With HSE06 on r2SCAN geometries, we obtain for an H atom (neighbours Ga at 1.53 Å (which has 3 O); nearest O at 2.56 and 2.62 Å) at an O vacancy holding one H (charge -1; as H on metal; the missing O was bonded to 3 Ga; nearest metals Ga at 1.8 Å, Ga at 1.8 Å, Ga at 2.0 Å, Ga at 3.3 Å and Ga at 3.6 Å) in amorphous ternary oxide containing indium and gallium in a mole ratio of 1 to 5 (remark: such values missed their lab check, which had only other elements; a learned potential made the glass; metals trap two of the electrons, and in HSE06 such forms are almost never as stable as charge +1) an electric quadrupole coupling constant C_Q of the ²H nucleus of 0.086 MHz and a quadrupole asymmetry parameter η of 0.05.